DFT results

Mo1 S1 Se3 W1 in P3m1, -1% axial strain in the [112̄0] direction by PBE+D3(BJ) => calculated energy band gap 0.71 eV
Al6 Eu1 La1 Ru4 in P6/mmm by MACE-MPA-0 (machine-learned potential) => lowest optical phonon frequency at Γ (imaginary shown as negative) -30.62 cm^-1
Fe14CoNi in Cmmm, +2% biaxial strain in the (001) plane by EAM (force field) => volume per atom 12.0 Å³ per atom
Br1 Ge2 P1 Zr2 in P4mm by PBE => ΔEf -0.78 eV/atom
As1 O4 Ta1 in Cmcm by HSE06 => calculated energy band gap 2.91 eV
Be1 P1 Pr3 Se4 in P4̄3m, at a pressure of 1 GPa by r2SCAN+D4 => net spin moment 0.66 μB/atom
Zn2SnSiO6 in R3 by PBE => volume per atom 10.7 Å³ per atom
Si in Ia-3 by LDA => K0 92 GPa; vs measured: bulk modulus 117 GPa (Si-III (bc8), pressure derivative fixed at 5, compression)
Ge1 N8 Si5 in R3̄m, (0001) plane strained biaxially by -0.75% by PBEsol => volume per atom 8.5 Å³ per atom
Cd1 Te2 Zn1 in P4̄m2 by PBE (remark: without LO-TO splitting) => maximum zone-center phonon frequency (no LO-TO splitting) 162 cm^-1
C1 N2 Zr3 in C2/m, in the Ti₃CN₂ lattice by r2SCAN => DOS within ~0.4 eV of EF 0.216 states/eV per atom
Br5 Co1 Cs3 in I4/mcm, (001) plane strained biaxially by +1% by PBE => εzz (z normal to the (001) plane) -1.013 %
wurtzite CuI in P63mc, +3% uniaxial strain along [0001] by MS2 => total energy per atom referenced to zero strain 4.742 meV/atom, longitudinal stress in uniaxial tension (+) or compression (−) 1.899 GPa
B12 C2 Ga1 in R3̄m, +2.4% axial strain in the [0001] direction by PBE+D3 (remark: doubtful: the average over energy may be far from the value at the Fermi level itself, and can even change the other way) => DOS within ~0.4 eV of EF 0.128 states/eV per atom
Co4 Pd1 Pt2 Ru1 in P2/m by MACE-MPA-0 (machine-learned potential) => volume per atom 13.4 Å³ per atom
Al2 N3 Y1 in Immm, in the YSc₂N₃ lattice by HSE06 => calculated energy band gap 2.21 eV